Computed values

Crystal & Space group & Method & Remark & Result \\
\hline
Cd$_{2}$V$_{2}$O$_{7}$ (cadmium pyrovanadate) & P$\bar{1}$, triclinic & r²SCAN & - & elastic constant (C24) 0.3 GPa; elastic constant (C25) -1.8 GPa; elastic constant (C26) -4.0 GPa; elastic constant (C34) -4.4 GPa; elastic constant (C35) 2.7 GPa; elastic constant (C36) -9.8 GPa \\
Cs$_{2}$HgI$_{4}$ (cesium tetraiodomercurate(II)) & P2$_{1}$/m, monoclinic & r2SCAN+rVV10 & - & elastic constant (C44) 4.7 GPa; elastic constant (C55) 6.0 GPa; elastic constant (C66) 1.5 GPa; elastic constant (C15) 4.7 GPa; elastic constant (C25) -0.9 GPa; elastic constant (C35) -3.1 GPa \\
Sc$_{8}$Ru$_{2}$In & Imm2, orthorhombic & r²SCAN & - & elastic constant (C11) 117 GPa; elastic constant (C12) 52.7 GPa; elastic constant (C13) 63.7 GPa; elastic constant (C22) 135 GPa; elastic constant (C23) 60.5 GPa; elastic constant (C33) 127 GPa \\
NaICl$_{4}$ (sodium tetrachloroiodate) & C2/c, monoclinic & r2SCAN+rVV10 & elastically unstable & elastic constant (C44) 1.4 GPa; elastic constant (C55) 3.0 GPa; elastic constant (C66) -1.0 GPa; elastic constant (C15) 2.3 GPa; elastic constant (C25) -1.8 GPa; elastic constant (C35) -0.3 GPa \\
Zr$_{6}$RhAu & Pm$\bar{3}$, cubic & r²SCAN & elastically unstable & elastic constant (C11) 194 GPa; elastic constant (C12) 90.2 GPa; elastic constant (C44) -7.0 GPa \\
C5H8N2O & P-1 & r2SCAN+rVV10 & - & elastic constant (C45) -0.6 GPa; elastic constant (C46) 0.1 GPa; elastic constant (C56) 2.1 GPa \\
Ir$_{2}$TiSn & I4/mmm, tetragonal & r²SCAN & - & elastic constant (C11) 332 GPa; elastic constant (C12) 203 GPa; elastic constant (C13) 164 GPa; elastic constant (C33) 409 GPa; elastic constant (C44) 88.4 GPa; elastic constant (C66) 176 GPa \\
Ti$_{2}$CoIr$_{2}$PdAl$_{2}$ & P$\bar{4}$m2, tetragonal & r²SCAN & - & elastic constant (C11) 336 GPa; elastic constant (C12) 101 GPa; elastic constant (C13) 189 GPa; elastic constant (C33) 251 GPa; elastic constant (C44) 121 GPa; elastic constant (C66) 41.1 GPa \\